{"formula": "Ba_i in amorphous SiO2", "case": "averaged over the lowest-energy site in each cell", "xc": "DD-PBE0 on r2SCAN geometries", "remark": "not checked against measurements; a learned potential made the glass; a charge between them is left out, as it didn't stay on the guest", "transition level above valence band (+2/0) [eV]": 7.13}
{"formula": "theta-Al2O3", "sg": "C2/m", "case": "vacancy of O next to a vacancy of O, in its lowest form at each charge", "xc": "r2SCAN", "remark": "its two charges lie on unlike sites or axes; not checked against measurements", "transition level above valence band (+2/0) [eV]": 2.58, "pressure coefficient of the transition level's height above the valence band (+2/0) [meV/GPa]": -17, "pressure coefficient of the transition level's depth below the conduction band (+2/0) [meV/GPa]": 62}
{"formula": "germanium (Ge)", "case": "Er substitutional", "xc": "r2SCAN with HSE06 band edges", "remark": "an unsure finite-size correction; not converged with the cell's size; spin-orbit coupling matters here, and is left out; a charge may not be stable; this method missed its lab check; 4f levels left out", "transition level above valence band (+1/-1) [eV]": 0.06, "transition level below conduction band (+1/-1) [eV]": 0.70}
{"formula": "GaAl7N8", "sg": "Cm, No. 8", "case": "P_Al, chemically ordered alloy, 4b site, 4 N neighbors, mean bond length 1.89 Å", "xc": "G0W0@r2SCAN + r2SCAN relaxation energies", "remark": "the host's gap may be too narrow; not converged with the cell's size; not checked against measurements", "transition level above valence band (0/-2) [eV]": 5.11}
{"formula": "GeAsSe", "sg": "Pnna, No. 52", "case": "P_i", "xc": "G0W0@r2SCAN + r2SCAN+rVV10 relaxation energies", "remark": "a lower state may be missing; the guest may have taken a host atom's site; a charge may not be stable; not converged with the cell's size; not checked against measurements", "transition level above valence band (+2/+1) [eV]": 0.56}
{"formula": "fluorite CaF2", "case": "Zn_i", "xc": "HSE06", "remark": "a lower state may be missing; the host's gap may be too narrow; this method missed its lab check", "transition level above valence band (+2/0) [eV]": 6.17, "transition level below conduction band (+2/0) [eV]": 3.28, "transition level above valence band (0/-2) [eV]": 8.71, "transition level below conduction band (0/-2) [eV]": 0.74}
{"formula": "hexagonal GeO2", "case": "Si_i", "xc": "r2SCAN with HSE06 band edges", "remark": "a lower state may be missing; an unsure finite-size correction; a charge may not be stable; the host's gap may be too narrow; the carriers probably lie mostly on the host's atoms; the guest may have taken a host atom's site", "transition level above valence band (+4/+3) [eV]": 1.47, "transition level below conduction band (+4/+3) [eV]": 4.02, "transition level above valence band (+3/+2) [eV]": 1.66, "transition level below conduction band (+3/+2) [eV]": 3.82}
{"formula": "GeSi3", "sg": "P-4m2, No. 115", "case": "Na_Ge, ordered alloy", "xc": "r2SCAN with HSE06 band edges", "remark": "this method missed its lab check", "transition level above valence band (+1/0) [eV]": 0.27, "transition level below conduction band (+1/0) [eV]": 0.65, "transition level above valence band (0/-1) [eV]": 0.78, "transition level below conduction band (0/-1) [eV]": 0.15}